Computed values

We ran DFT-r2SCAN on an In atom (bonded to 5 O at 1.99 to 2.41 Å) in a-InGaZnO4 at a low density of 4.75 g/cm³ (pristine, quenched model 2) (remark: such values missed their lab check, which had only other elements; a learned potential made the glass) and found that its quadrupole coupling C_Q of ¹¹⁵In is -324 MHz and its field-gradient asymmetry η is 0.39.
We ran r²SCAN+rVV10 on one CO2 molecule in densified form of amorphous SiO2 (most stable site in a single supercell, center 2.66 Å from the nearest unperturbed host atom, shortest guest–host distance d(C–O) = 2.73 Å, static) (remark: the glass is a bond-switching model) and found that its harmonic wavenumber of the guest with the glass held still (7th highest mode) is 110 cm-1, its harmonic wavenumber of the guest with the glass held still (8th highest mode) is 100 cm-1 and its harmonic wavenumber of the guest with the glass held still (9th highest mode) is 70 cm-1.
We ran transition-state theory on optB88-vdW//r²SCAN+rVV10 on the reaction [C2H3O2]* + Hf(OtBu)4 → OtBu* + [C2H3O2]Hf(OtBu)3* (Hf(OtBu)4 = tetrakis(tert-butoxo)hafnium) at a full inhibitor layer of acetic acid (bound by AcOH + OH* → C2H3O2* + H2O; 6.7 per nm²), less one molecule per cell, on amorphous HfO2 with 6.7 OH per nm² (1.19 nm² cell, gas at 10 Pa) (remark: not checked against measurements; crowded by its periodic images; from a constrained structure, not a true saddle; one patch of a glass that a learned potential made; other bonds change too; the product can fall back, so it assumes a further step that takes 1 s; with estimated vibrations) and found that its log10 of the net rate per site in s⁻¹, ignoring competing reactions (150 °C) is -10.8, its log10 of the net rate per site in s⁻¹, ignoring competing reactions (250 °C) is -9.9 and its log10 of the net rate per site in s⁻¹, ignoring competing reactions (350 °C) is -10.5.
We ran harmonic transition-state theory on RPBE//rev-vdW-DF2 on BF3* → BF2* + F* on Ru(0001) (remark: the reactant is unbound in this method, so this means little) and found that its log10 of the forward rate constant in s⁻¹ (200 °C) is 0.6, its log10 of the forward rate constant in s⁻¹ (300 °C) is 2.5 and its log10 of the forward rate constant in s⁻¹ (400 °C) is 3.8.